DFT results

compound, space group, case, theory, substitutional energy [eV]
Hf2SnGeO8, Pm, "substitutional Ta on the Sn site, substitution level 1/4", r²SCAN+D3(BJ)-ATM, -2.57
Sc3HfPd4, R-3m, "Zr substituting for Hf, 1 in 4", r2SCAN, 0.09
Zn3N2 (zinc nitride), Ia-3, "substitutional Cu on the Zn site, substitution level 1/24", r2SCAN, 1.68
monoclinic indium vanadate, C2/m, "substitutional Al on the In site (site 1 of 2), substitution level 1/4", PBEsol, -2.95